## Cu(hfac)2 adsorbed on Al-terminated θ-CuAl2(001) precovered with 15.9 Al per nm², 1.83 nm² cell, hfac: hexafluoroacetylacetonate
rev-vdW-DF2 results
remark: it may split as it lands
shortest Cu–Al bond length between adsorbate and surface: 2.46 angstrom
shortest O–Al bond length between adsorbate and surface: 1.79 angstrom
shortest C–Al bond length between adsorbate and surface: 2.08 angstrom
longest intra-adsorbate O-C bond length: 1.46 angstrom
maximum C–C bond distance in the adsorbate: 1.55 angstrom
longest intra-adsorbate Cu-O bond length: 2.19 angstrom